We ran PBE on a nanosheet of SnPtS2Se2 (isotropic in-plane strain of +2.4%) and found that its mean nearest-neighbor separation is 2.513 Å, its height difference Δz between the highest and lowest atoms is 3.047 Å, its min. Sn–1NN distance is 2.631 Å and its largest Sn–ligand distance in the first coordination shell is 2.732 Å.

When WMo3Se4Te4 [Pm] (+1.5% biaxial strain in the (001) plane) is calculated with rev-vdW-DF2, the calculated direct gap E_g,dir is 0.922 eV.

We ran PBEsol on rhombohedral MgZnTe2 [R3m, no. 160] (pressurized to 1 GPa) and found that its a is 4.370 Å, its cell parameter along the c axis is 21.67 Å, its density is 4.794 g cm⁻³, its mean nearest-neighbor separation is 2.652 Å, its min. Mg–1NN distance is 2.722 Å and its largest Mg–ligand distance in the first coordination shell is 2.766 Å.

When CdCl2-type NiCl2 [R-3m] (+1% biaxial strain in the (0001) plane) is calculated with r2SCAN+rVV10, the magnetization M is 0.7 Bohr magnetons per atom.

We ran GFN1-xTB (tight binding) on Pb8Se7Te [C2/m] (+2% biaxial strain in the (100) plane) and found that its elastic strain energy is 5.173 meV/atom and its average in-plane stress (tensile positive) is 1.623 GPa.

We ran PBEsol on a nanosheet of BiTeCl (bismuth tellurochloride) (remark: doubtful) and found that its ionization potential (IP) is 5.9 eV.

When Li2TaNbO6 [R3] (at 2.5 GPa) is calculated with PBE, the mean atomic volume is 11 Å³/atom.

We ran PBEsol on ZnSO4 [F-43m] (at 1.5 GPa) and found that its conduction-band effective mass is 0.51 mₑ.